Simulation summary

compound; symmetry; functional; result
Sr6Co(CN2)2N3; #18; r2SCAN meta-GGA; "avg. Bader vol. (Sr) 18.5 Å^3; avg. Bader vol. (Co) 21.9 Å^3; avg. Bader vol. (C) 6.3 Å^3; avg. Bader vol. (N) 18.9 Å^3"
Cu2ZnInS4; #121; r2SCAN meta-GGA; "avg. Bader vol. (Cu) 13.6 Å^3; avg. Bader vol. (Zn) 13.1 Å^3; avg. Bader vol. (In) 18.3 Å^3; avg. Bader vol. (S) 24.9 Å^3"